{"formula": "OH-terminated amorphous SiO2 (4.1 OH nm⁻²)", "case": "reaction O-H* + CoCp2 → O-Co(C5H5)* + CpH (CoCp2 = bis(cyclopentadienyl)cobalt) at a full inhibitor layer of bis(dimethylamino)dimethylsilane (bound by SiMe2(NMe2)2 + H* → SiC4H12N* + C2H7N; 2.1 per nm²), cell footprint 1.45 nm², gas pressure set to 10 Pa", "xc": "transition-state theory on rev-vdW-DF2//r²SCAN+rVV10", "remark": "not checked against measurements; one patch of a glass that a learned potential made; the slab has a lower form; with estimated vibrations", "log10 of the net rate per site in s⁻¹ at 150 °C, for this reaction in the absence of competing ones": -25.1, "log10 of the net rate per site in s⁻¹ at 250 °C, for this reaction in the absence of competing ones": -20.5, "log10 of the net rate per site in s⁻¹ at 350 °C, for this reaction in the absence of competing ones": -17.4}
{"formula": "amorphous oxide of Ga and Zn in the atomic ratio 2:1", "case": "Zn atom (bonded to 5 O; 3.73 Å from the defect) at an O vacancy holding one H (charge -1; as H on metal; the missing O was bonded to 2 Ga and 1 Zn; nearest metals Ga at 1.3 Å, Ga at 2.0 Å, Zn at 2.1 Å, Ga at 3.1 Å and Ga at 3.3 Å)", "xc": "r2SCAN meta-GGA", "remark": "such values missed their lab check; a learned potential made the glass; metals trap two of the electrons, and in HSE06 such forms are almost never as stable as charge +1", "⁶⁷Zn C_Q [MHz]": 25.7, "electric-field-gradient (EFG) asymmetry η": 0.49}
{"formula": "aqueous complexation reaction Au(H2O)2⁺ + C5H7O2⁻ = Au(C5H7O2)(H2O)⁰ + H2O", "case": "ligand, in any protonation state: acetylacetonate", "xc": "PBE0-D3(BJ)/SMD//B3LYP-D4 with no outer waters", "remark": "the same calculation in ωB97M-V/SMD missed its lab check; the method's mean absolute error on like measurements is 8.8 log units", "log K for binding at 25 °C": 20.4}
{"formula": "gaseous SiCl3", "case": "name: silicon trichloride", "xc": "B2GP-PLYP-D3(BJ)//ωB97X-D3(BJ)", "remark": "not checked against measurements", "VIE [eV]": 9.12, "vertical electron affinity (VEA) [eV]": 1.82, "vertical detachment energy (VDE) of the anion [eV]": 3.69}
{"formula": "gas-phase dissociation MoMe6⁺ (in loosely held pieces) → MoMe5⁺ (rearranged) + CH3", "xc": "ωB97M-V//ωB97X-D3(BJ)", "remark": "not checked against measurements", "dissociation energy (T = 0 K) [eV]": 1.99}
{"formula": "InGaZnO4 (amorphous, quench rate = 270 K/ps)", "case": "O atom (neighbours Zn at 1.90 Å (which has 4 O), Zn at 1.95 Å (4 O), In at 2.09 Å (5 O), Zn at 2.09 Å (5 O); 3.29 Å from the defect) at an O vacancy (charge 0; the missing O was bonded to 1 In, 1 Ga and 1 Zn; nearest metals Ga at 1.6 Å, In at 2.4 Å, Zn at 2.5 Å, Zn at 2.8 Å and In at 3.0 Å)", "xc": "HSE06 on r²SCAN geometries", "remark": "such values missed their lab check; a learned potential made the glass; it may ionize in a larger cell", "C_Q (e²qQ/h) of ¹⁷O [MHz]": -2.65, "electric-field-gradient (EFG) asymmetry η": 0.48}
{"formula": "the gas-phase dissociation P(SH) → P + SH", "xc": "PBE0-D3(BJ)//ωB97X-D3(BJ)", "remark": "not checked against measurements; a ground state's spin is unsure", "bond dissociation energy at 0 K [eV]": 2.86}
{"formula": "dissociative attachment process e + FNO → O + NF⁻ in the gas phase", "xc": "CCSD(T)//ωB97X-D3(BJ)", "remark": "not checked against measurements", "thermochemical threshold at 0 K [eV]": 5.53}
{"formula": "reaction Ru(dmpd)2* + H* → Ru(dmpd)* + Hdmpd* on Ru(10-15)", "case": "Hdmpd: 2,4-dimethyl-1,3-pentadiene, dmpd: 2,4-dimethylpentadienyl", "xc": "harmonic transition-state theory on rev-vdW-DF2", "remark": "this method missed its lab check on barriers; only an estimate, as no saddle converged", "log10 of the forward rate constant in s⁻¹ at 200 °C, per site at unit coverages": -4.0, "log10 of the forward rate constant in s⁻¹ at 300 °C, per site at unit coverages": -0.9, "log10 of the forward rate constant in s⁻¹ at 400 °C, per site at unit coverages": 1.3, "base-10 logarithm of the per-site reverse rate constant in s⁻¹ at 300 °C and unit coverages": -14.3}
{"formula": "amorphous phase of ZrO2", "case": "one H2O molecule, static geometry at the minimum-energy site of one simulation cell, centre 2.1 Å from the closest atom of the guest-free glass, closest contact H···O = 1.40 Å", "xc": "r²SCAN+rVV10", "remark": "a learned potential made the glass; for the intact gas, which may also react with the glass", "overall charge on the molecule by Bader partitioning [e]": -0.03, "largest bond distance within the molecule [Å]": 1.037, "Δr_max of the host atoms [Å]": 0.31, "E_strain (glass) [eV]": 0.80}
{"formula": "reaction Al(N(CH3)2)2(EtCp)* → Al(N(CH3)2)(EtCp)* + N(CH3)2* on Al-terminated RuAl(100)", "xc": "harmonic transition-state theory on RPBE//rev-vdW-DF2", "log10 of the rate constant of the forward reaction in s⁻¹ at 200 °C": 6.6, "log10 of the rate constant of the forward reaction in s⁻¹ at 300 °C": 7.8, "log10 of the rate constant of the forward reaction in s⁻¹ at 400 °C": 8.7, "base-10 logarithm of the per-site reverse rate constant in s⁻¹ at 300 °C and unit coverages": 7.0, "log₁₀ of the surface reaction probability per collision from the gas phase at 300 °C": -6.0}
{"formula": "gaseous Ru(CO)4⁻", "case": "doublet, anion of: tetracarbonylruthenium", "xc": "ωB97X-D3(BJ)", "shortest Ru–C bond length (central atom to ligand) [Å]": 1.885, "longest Ru–C distance from the central atom to a ligand [Å]": 1.913, "smallest C–Ru–C bond angle [degrees]": 97, "largest ∠C–Ru–C [degrees]": 148}
{"formula": "Ge(111), with one H on each top Ge atom", "case": "etch step (*Ge)3GeH + HBr(g) → (*Ge)2GeHBr + *GeH (HBr breaking the Ge-Ge back bond), 1.25 nm² cell", "xc": "rev-vdW-DF2//r²SCAN+rVV10", "remark": "not checked against measurements", "binding energy of the reactant to the surface (negative if bound) [eV]": -0.16, "E_rxn (product minus isolated reactants) [eV]": 0.20}
{"formula": "H/diamond(111) (one H on each outermost C)", "case": "band of the C-H stretch of CH bonded to three C (4 modes per cell) at the reacting site after the step C-H* + MoO2Cl2 → C-MoO2Cl* + HCl, supercell cross-section 0.9 nm²", "xc": "DFT (PBEsol)", "remark": "the product may have lower forms", "intensity-weighted harmonic frequency ΣI_iω_i/ΣI_i [cm⁻¹]": 2927}
{"formula": "bilayer van der Waals heterostructure of HfS2 on ZrS2 with parallel AbC BcA stacking", "case": "anion positions in capital letters, lowest plane first, strained to remove the lattice mismatch", "xc": "rev-vdW-DF2 with spin-orbit coupling", "remark": "not checked against measurements", "VB edge position at Γ relative to E_vac on the upper side [eV]": -6.459, "share of the VBM partial charge density in layer 1 from the bottom [%]": 40, "share of the VBM partial charge density in layer 2 from the bottom [%]": 60, "CBM energy at the M point referenced to the top-surface vacuum level [eV]": -5.556, "proportion of the conduction-band-edge state localised in layer 1 from the bottom [%]": 79, "proportion of the conduction-band-edge state localised in layer 2 from the bottom [%]": 21}
{"formula": "chromium–molybdenum neutral-atom pair in isolation", "case": "different orbitals for different spins, lowest state found", "xc": "scalar-relativistic Hartree-Fock", "remark": "unlike r2SCAN's", "twice the total spin projection (2S_z) at 0.5 Å": 2}